tetragonal TiGdSi [P4/nmm]
functional: r2SCAN+rVV10
formation energy from the elements: -0.74 eV atom⁻¹

hexagonal GaZn2Ba2Ge [P-6m2]
functional: r²SCAN
formation energy from the elements: -0.48 eV atom⁻¹

orthorhombic BaTl2I4 [Cmmm]
functional: r²SCAN
formation energy from the elements: -1.30 eV atom⁻¹

tetragonal lead metatantalate [P4/mmm], without spin polarization
functional: r²SCAN
formation energy from the elements: -2.73 eV atom⁻¹

orthorhombic Au2Cs3Br [Cmcm]
functional: r2SCAN+rVV10
formation energy from the elements: -0.86 eV atom⁻¹

orthorhombic VCoCa2O5 [Ima2]
functional: r2SCAN+U
formation energy from the elements: -2.61 eV atom⁻¹

tetragonal BaAgSeF [P4/nmm]
functional: r2SCAN+rVV10
formation energy from the elements: -2.30 eV atom⁻¹

orthorhombic FeMoB [Pnma]
functional: r²SCAN
formation energy from the elements: -0.33 eV atom⁻¹

rhombohedral CdPtLi4Ge2 [R3m]
functional: r²SCAN
formation energy from the elements: -0.47 eV atom⁻¹

triclinic HfTh2ZnP2N8 [P1]
functional: PBEsol
formation energy from the elements: -1.08 eV atom⁻¹

Cs2CoO3 [C2/m]
functional: r2SCAN+rVV10
formation energy from the elements: -1.50 eV atom⁻¹

Se [C2/c]
functional: PBE
formation energy from the elements: 0.12 eV atom⁻¹
lab value: Se (amorphous): formation enthalpy 5 kJ/mol, or 0.052 eV/atom (relative to trigonal Se)

monoclinic NaOH·3H2O [Cm]
functional: r2SCAN+rVV10
formation energy from the elements: -1.17 eV atom⁻¹

orthorhombic Pb4RbCs3 [Pmn21]
functional: r²SCAN
formation energy from the elements: -0.38 eV atom⁻¹

orthorhombic Y2O2BrCl [Pmma]
functional: PBE
formation energy from the elements: -3.01 eV atom⁻¹

monoclinic KSi2O3N [P21]
functional: r²SCAN
formation energy from the elements: -2.42 eV atom⁻¹

tetragonal RhNb [P4/mmm]
functional: PBE
formation energy from the elements: -0.42 eV atom⁻¹

rhombohedral Pt5K4Ge3 [R3], without spin polarization
functional: r²SCAN
formation energy from the elements: -0.37 eV atom⁻¹

hexagonal SnCs3Cl [P63/mmc]
functional: PBE
formation energy from the elements: -0.72 eV atom⁻¹

hexagonal sodium zinc antimonide [P63/mmc]
functional: HSEsol
formation energy from the elements: -0.37 eV atom⁻¹

gamma-chromium oxide hydroxide [Cmc21]
functional: r2SCAN+rVV10
formation energy from the elements: -1.96 eV atom⁻¹
lab value: Cr2O3(H2O) (phase not stated): formation enthalpy -358 kcal/mol (298 K)

orthorhombic mercuric bromoiodide [Cmc21]
functional: PBE
formation energy from the elements: -0.40 eV atom⁻¹

tetragonal U3AsN4 [P4/mmm]
functional: r²SCAN
formation energy from the elements: -1.58 eV atom⁻¹

tetragonal Al2PtIr [P4/mmm]
functional: r²SCAN
formation energy from the elements: -1.00 eV atom⁻¹